{"compound": "C40 vanadium disilicide", "method": "DFT-LDA", "spin-fluctuation contribution μs to the electron-electron repulsion": 0.43}